Computed values

[PBEsol on HSE06 geometries] wurtzite AlN, yttrium–zinc defect pair (Y_Al–Zn_Al), charge 0, spin 1/2, about Cs symmetry, nucleus: Al with 4 N at 1.85 to 1.89 Å, 1.87 Å from the atom with the most spin, mean of 2 alike: ²⁷Al C_Q = -4.18 MHz, atomic spin population (Voronoi partitioning) = 0.000 electrons